First-principles data

[DFT (r2SCAN)] La4CuIn3 (space group Pmm2), +1% uniaxial strain along [010]: longest distance from La to its first shell of neighbours = 3.999 Å, mean transverse strain = -0.369 %